{"compound": "tetragonal yttrium zirconium nitride (Y4ZrN5)", "space_group": "I4/m, no. 87", "method": "HISS", "N(E) within ~0.4 eV of E_F [states/eV per atom]": 0.125}
{"compound": "NbTi3Si3Ge", "space_group": "Pm", "system": "neutral Nb vacancy, 32-atom cell", "method": "HISS", "remark": "doubtful: the cell, or its vacuum, may be too small for this result", "N(E) within ~0.4 eV of E_F [states/eV per atom]": 0.332}
{"compound": "tetragonal hafnium cobalt germanide (HfCo4Ge6)", "space_group": "I-42m, no. 121", "system": "Sb_Ge defect (site 1 of 2), 1 in every 18 substituted", "method": "r²SCAN", "N(E) within ~0.4 eV of E_F [states/eV per atom]": 0.508}
{"compound": "trigonal gold indium antimonide (Au3In4Sb2)", "space_group": "P3m1, no. 156", "method": "BEEF-vdW", "remark": "doubtful", "N(E) within ~0.4 eV of E_F [states/eV per atom]": 0.358}
{"compound": "trigonal Ti8Al2C3N3", "space_group": "P-3m1, no. 164", "system": "O_N defect (site 2 of 2), doped with 11.1% oxygen", "method": "r²SCAN", "N(E) within ~0.4 eV of E_F [states/eV per atom]": 0.327}
{"compound": "AgCuO2", "space_group": "P63/mmc", "system": "Cd substituting for Cu, 1 in 8", "method": "r²SCAN", "N(E) within ~0.4 eV of E_F [states/eV per atom]": 0.260, "near-E_F spin polarization [%]": 17.80, "total spin moment per cell [μB]": 14.63, "largest local magnetic moment (spin contribution) [μB]": 0.973}
{"compound": "orthorhombic titanium nitride (Ti4N)", "space_group": "Cmmm, no. 65", "system": "V_Ti× defect (14-fold site), 30-atom supercell", "method": "TM", "N(E) within ~0.4 eV of E_F [states/eV per atom]": 0.925}
{"compound": "Zr6IrTe2", "space_group": "P31m", "system": "neutral Ir-on-Te antisite, 27-atom cell", "method": "LDA", "N(E) within ~0.4 eV of E_F [states/eV per atom]": 0.872}
{"compound": "tetragonal intermetallic Ba2Mg4InGa3", "space_group": "P-4m2, no. 115", "system": "Zn_In defect, 1 in every 4 substituted", "method": "optB88-vdW", "N(E) within ~0.4 eV of E_F [states/eV per atom]": 0.649}
{"compound": "4Hb-tantalum(IV) selenide", "system": "Ga_Ta defect (site 2 of 2), 1 in every 12 substituted", "method": "TM", "N(E) within ~0.4 eV of E_F [states/eV per atom]": 0.537}
{"compound": "Nb4GeC2Sb", "space_group": "P-6m2", "system": "Ga substituting for Ge, 1 in 4", "method": "HSE03", "N(E) within ~0.4 eV of E_F [states/eV per atom]": 0.402}
{"compound": "tetragonal intermetallic Sc3CoAu2", "space_group": "P4/mmm, no. 123", "system": "Zn_Au defect, doped with 12.5% zinc", "method": "HSE06", "N(E) within ~0.4 eV of E_F [states/eV per atom]": 0.451, "near-E_F spin polarization [%]": 8.99, "largest local magnetic moment (spin contribution) [μB]": 1.651}
{"compound": "cubic cobalt nickel sulfide (CoNi5S8)", "space_group": "F-43m, no. 216", "system": "Se_S defect (next to 4 Ni), doped with 12.5% selenium", "method": "HSE06", "N(E) within ~0.4 eV of E_F [states/eV per atom]": 0.309}
{"compound": "Ru3RhCo5", "space_group": "Fmm2", "method": "r²SCAN", "N(E) within ~0.4 eV of E_F [states/eV per atom]": 1.126, "near-E_F spin polarization [%]": -19.24, "largest local magnetic moment (spin contribution) [μB]": 1.937, "ΔE_mix vs. I4/mmm Rh4Co5 and I4/mmm Ru4Co5 [meV/atom]": 12.11}
{"compound": "monoclinic intermetallic ZrCu7Al5", "space_group": "Cm, no. 8", "system": "V_Cu× defect (site 2 of 3), 26-atom supercell", "method": "r2SCAN+SOC", "N(E) within ~0.4 eV of E_F [states/eV per atom]": 0.320}
{"compound": "SnGe7", "space_group": "R3", "system": "In substituting for Ge (site 1 of 3), 1 in 28", "method": "HSE06", "N(E) within ~0.4 eV of E_F [states/eV per atom]": 0.153}